DFT results

Task: estimate the HSE06 result for La3NbO7 [Cmcm] (+1.2% shear strain between [001] and [100]).
Answer: calculated electronic band gap 4.47 eV
Experiment gives unstrained La3NbO7 (phase not stated) a band gap of 3.9 eV (powder).

Q: What does BEEF-vdW give for TaMo2Se2Te4 [P3m1]?
A: The density of states within about 0.2 eV of the Fermi energy is 0.497 states/eV per atom.